DFT results

gas-phase dissociation Si(OMe)3(OiPr) → Si(OMe)3 + OiPr | ωB97M-V//ωB97X-D3(BJ) (remark: not checked against measurements) | bond cleavage energy at 0 K 5.46 eV
amorphous indium gallium zinc oxide (In:Ga:Zn = 4:1:1 in atomic ratio) with interstitial chlorine, at a site where it rests at charge -1 as a chloride ion, with Cl bonded to Ga at 2.57 Å, Zn at 2.72 Å, Zn at 2.82 Å, In at 2.82 Å, Fermi level at the conduction band minimum, against ½Cl2 | HSE06 (relaxed in HSE06) (remark: a learned potential made the glass; not checked against measurements; one site in one model) | formation energy at charge -1 -0.62 eV
(2×1)-reconstructed Si(100) surface with each dimer atom capped by one H, C atom (in COS; bonded to O and S, and to Si of the surface) of reacted COS (inserted into a surface Si-Si bond), coverage 0.85 per nm² | PBEsol ΔSCF on r2SCAN+rVV10 geometries (remark: not checked against measurements; other products may be lower; less sure, as electrons probably drifted into a level that the hole pulls down) | BE(C 1s) − BE(C 1s of C bonded to O and S in gaseous COS) -4.09 eV
gas-phase reaction Zr(tBu)Cl3 → ZrCl3 + tBu | a collision-limit estimate on PBE0-D3(BJ) (remark: not checked against measurements) | upper limit of log10 k∞ (k∞ in s⁻¹) at 200 °C -7.4 | upper limit of log10 k∞ (k∞ in s⁻¹) at 300 °C -2.7 | upper limit of log10 k∞ (k∞ in s⁻¹) at 400 °C 0.6
gas-phase EI fragmentation SiH(NH2)3 + e⁻ → [Si(NH2)3]⁺ + H + 2e⁻ | CCSD(T)//ωB97X-D3(BJ) (remark: not checked against measurements) | thermochemical threshold at 0 K 9.42 eV
slab model of the orthorhombic Pca21 Hf0.5Zr0.5O2 (001) surface (free-standing, 8 cation layers), polar axis c, Hf and Zr in alternate planes, with 1 × (OH⁻ added on the positive face and H⁺ added on the negative face) per 26 Å² cell | r2SCAN on r2SCAN+rVV10 geometries (remark: not checked against measurements; rough, as the bare film leaves this phase) | total-energy change per pair of compensating surface charges, relative to the bare film, with H2O consumed (negative if favored) -1.292 eV
W monomer on Ru(0001) with a quarter of the first-layer atoms replaced by Sn | DFT-PBEsol (remark: not checked against measurements; the added element's arrangement is assumed) | hopping barrier along the easiest diffusion direction 1.947 eV | Ea for exchange with a surface atom 2.089 eV
zincblende GeSi, antimony at the silicon position (SbSi), ordered model, charge +1, no free-carrier scattering, 1e20 defects/cm³ | r2SCAN + T-matrix and Boltzmann transport (remark: this method missed its lab check on dopants that give free carriers; the real, disordered material conducts heat much less well) | mean phonon relaxation rate due to defect scattering at 0.5 THz 0.018 ns⁻¹ | mean phonon relaxation rate due to defect scattering at 1 THz 0.38 ns⁻¹ | mean phonon relaxation rate due to defect scattering at 1.5 THz 3.5 ns⁻¹ | mean phonon relaxation rate due to defect scattering at 2 THz 50 ns⁻¹ | mean phonon relaxation rate due to defect scattering at 3 THz 60 ns⁻¹ | mean phonon relaxation rate due to defect scattering at 4 THz 35 ns⁻¹
clean Ir(111), surface Ir atom (bonded to 9 Ir, and to Si of the adsorbate; 0.1 Å above the adsorbate-free surface's top heavy atom; one of 3 alike) beside reacted Si2Cl6 (split into Cl2Si (on Ir), Cl3Si (on Ir) and Cl (on Ir)), coverage 0.98 per nm² | RPBE ΔSCF on r2SCAN+rVV10 geometries (remark: its lab check passed, but had no case like this; other products may be lower) | binding energy of the Ir 4f7/2 photoemission line (zero at the Fermi level, calibrated using one measured line) 60.47 eV | ΔBE(Ir 4f7/2) vs. the substrate peak -0.34 eV
a-Al2O3/a-InGa3Zn2O8 interface with a nearby oxygen vacancy, 3.9 Å into the amorphous InGa3Zn2O8 from interface 2, at a site bonded to 2 Ga + 1 Zn | hybrid DFT (HSE06) (remark: one site in one model) | net spin polarization N↑ − N↓ in charge state +1 1 Bohr magnetons | shortest Ga-Zn distance across the vacancy in charge state +1 3.01 Å | largest Hirshfeld-projected spin on any one atom, an Ga atom, charge state +1 0.35 Bohr magnetons
initially clean TiN(100) after adsorption of 2.8 Cl atoms per nm², 0.71 nm² cell | r2SCAN+rVV10 | nbb,broken per simulation cell 0.0
second transition state in the aqueous cleavage of the Si-N bond of Si(NH2)3-NH2 (a cluster model of silicon nitride) by water, 3 further explicit waters, in pure water, associative path; at this point: Si-N breaks | B3LYP-D4/C-PCM | Si–N(leaving group) distance 2.770 Å | imaginary-mode frequency νi (magnitude) 69 cm^-1
rhombohedral YOF, hydrogen at the oxygen position (HO) | r2SCAN with HSE06 band edges (remark: the carriers may be the host's own; the host's gap may be too narrow; this method missed its lab check) | ε(1+/1−) − Ev 5.61 eV | Ec − ε(1+/1−) 1.03 eV
oxygen-vacancy–hydrogen complex near the interface of an amorphous Al2O3 film on amorphous SiO2, 0.6 Å into the amorphous Al2O3 from interface 1 | HISS (remark: one site in one model; one charge is only metastable; the glass itself may hold the carrier; includes a wider rearrangement of the stack; the same calculation in HSE06 missed its lab check) | E(+1/0) − EV, with EV of amorphous Al2O3 6.68 eV
clean Mo(110), reaction AlEt3 → C6H14Al* + H* (by C-H scission; AlEt3 = triethylaluminium) at a full inhibitor layer of butanethiol (bound by BuSH → C4H9S* + ½ H2; 5.9 per nm²), less one molecule per cell,, 1.54 nm² cell | optB88-vdW//r2SCAN+rVV10 (remark: not checked against measurements; an unconfirmed saddle; the inhibitors move aside, over an unknown barrier; the top may be a constrained point on the way into the layer) | ΔETS (vs. separated reactants) 1.41 eV | reaction barrier from the adsorbed state 2.20 eV | ΔETS = ETS(with inhibitor) − ETS(without inhibitor), best site on each surface 3.14 eV
[TaO(OH)3(H2O)2](aq) + C6H5NO2 ⇌ [TaO(C6H4NO2)(OH)2(H2O)](aq) + 2 H2O, ligand, in any protonation state: picolinate | ωB97M-V/C-PCM//B3LYP-D4 with no outer waters (remark: not checked against measurements, and ωB97M-V/SMD's mean absolute error on binding constants is 8.1 log units) | base-10 logarithm of the equilibrium constant at 25 °C 10.8
gas-phase ion-pair formation e⁻ + tBu-amd → CH3C(N)NC(CH3)3⁻ + tBu⁺ + e⁻, parent molecule: the neutral radical of the N,N'-di-tert-butylacetamidinato ligand | B2GP-PLYP-D3(BJ)//ωB97X-D3(BJ) (remark: not checked against measurements) | thermochemical threshold at 0 K 7.48 eV
amorphous In-Zn mixed oxide with a molar In-to-Zn ratio of 1:1, Zn atom (bonded to 4 O at 1.93 to 1.98 Å) (the lower in coupling of 2 such), defect-free, quenched sample 3 | r2SCAN with semicore states (remark: such values missed their lab check; a learned potential made the glass) | C_Q(⁶⁷Zn) 19.4 MHz
amorphous Ga-Zn mixed oxide with a molar Ga-to-Zn ratio of 2:1, H on metal at an O vacancy holding one H (charge +1) | HSE06 on r2SCAN geometries (remark: such values missed their lab check, which had only other elements; a learned potential made the glass; some sites include a lasting rearrangement of the glass) | mean magnitude of the ²H quadrupolar coupling constant C_Q over 6 sites 0.075 MHz | lowest absolute value of C_Q(²H) across 6 sites 0.057 MHz | maximum magnitude of the ²H quadrupolar coupling constant C_Q over 6 sites 0.098 MHz | 1σ dispersion in the magnitude of C_Q (e²qQ/h) for ²H over 6 sites 0.014 MHz
an isolated pair of neutral V and Ga atoms, lowest electronic state found, spin-unrestricted | scalar-relativistic r2SCAN | ⟨S²⟩(R = 2 Å) 12 | ⟨S²⟩(R = 2.2 Å) 12
Rh3Pb2S2 in R-3m, r2SCAN structure | DFT (r2SCAN) | specific Sharvin conductance, (0001) plane 0.321 ×10¹⁵ S/m² | specific Sharvin conductance, (10-10) plane 0.346 ×10¹⁵ S/m² | specific Sharvin conductance, (11-20) plane 0.344 ×10¹⁵ S/m² | specific Sharvin conductance, (10-11) plane 0.349 ×10¹⁵ S/m²
Si2N2O in the amorphous state, reaction Si-N + HF → Si-F + H-N of one molecule with one Si-N bond, mean over 3 typical bonds | rev-vdW-DF2 on r2SCAN+rVV10 geometries (remark: barely checked against measurements; a learned potential made the glass; probably about 0.2 eV too low, to judge by coupled cluster on molecules; many such bonds gave no path; at some sites the attacked bond doesn't fully break) | reaction barrier measured from the free molecule and the empty glass 1.46 eV | ΔE‡ relative to the molecule's lowest minimum beside the bond 1.83 eV
a-In–Ga–Zn–O with cation ratio In:Ga:Zn = 1:1:2, O atom (bonded to 2 In and 1 Ga; 3.49 Å from the defect) at interstitial H (charge -1; as H on metal; nearest metals Zn at 1.5 Å, In at 2.0 Å, In at 3.3 Å, Zn at 3.6 Å and In at 3.7 Å) | DFT (r2SCAN) (remark: such values missed their lab check; a learned potential made the glass; usually not the lowest form at this charge; includes a lasting rearrangement of the glass) | ¹⁷O quadrupole coupling constant (C_Q) 5.31 MHz | η (EFG) 0.35
hydrogen-covered silicon (110) surface, neutral S atom on Si's site, 1.25 nm² cell | RPBE//r2SCAN+rVV10 (remark: r2SCAN+rVV10 missed its lab check) | ΔE_seg from layer 6 to layer 2, negative when the atom prefers layer 2 0.16 eV | segregation energy from the sixth atomic layer to the third atomic layer, negative if favourable 0.07 eV | segregation energy to the 4th atomic layer from the 6th (negative = energetically favored) 0.00 eV | segregation energy from the sixth atomic layer to the top atomic layer, with that site's H gone to the gas as ½ H2 (negative if favourable) -1.24 eV